Simulation summary

compound  symmetry  functional  r2SCAN+U energy of the lowest unoccupied 4f state [eV]  r2SCAN+U energy of the highest occupied 4f state [eV]
Eu4N2HBr  R-3m, no. 166  r²SCAN+U, with Eu²⁺ and U = 5 eV  10.5  0.6